formula	symmetry	system	method	remark	result
IrRhCo8	P2/m, monoclinic	1 + 1 superlattice	mBEEF	-	DOS within ~0.4 eV of EF 0.738 states/eV per atom; spin polarisation in the vicinity of the Fermi level -46.83 %; highest spin magnetic moment among all atomic sites 1.930 μ_B
Sc6Ru4FeCo	P4/mmm, tetragonal	1 + 1 superlattice	AM05	doubtful	DOS within ~0.4 eV of EF 0.884 states/eV per atom
LaSc3As2P2	Cmm2, orthorhombic	2 + 2 superlattice	GGA-PBEsol	doubtful: differences from other cells or methods may come from unequal k-meshes, smearings or other settings	DOS within ~0.4 eV of EF 0.163 states/eV per atom
Cs2NiRhS4	P2/c, monoclinic	2 + 2 superlattice	r²SCAN+rVV10	-	DOS within ~0.4 eV of EF 0.281 states/eV per atom; spin polarisation in the vicinity of the Fermi level 91.36 %; highest spin magnetic moment among all atomic sites 0.952 μ_B
Ta2NbMo3	R-3m, rhombohedral	-	HISS	-	DOS within ~0.4 eV of EF 0.446 states/eV per atom
PdPtSi	P4/nmm, tetragonal	1 + 1 superlattice	LDA	-	DOS within ~0.4 eV of EF 0.329 states/eV per atom
WRu2In	Fm-3m, cubic	-	HSE	-	DOS within ~0.4 eV of EF 1.037 states/eV per atom
MnCoN2	P-4m2, tetragonal	1 + 1 superlattice	vdW-DF3-opt2	-	DOS within ~0.4 eV of EF 0.798 states/eV per atom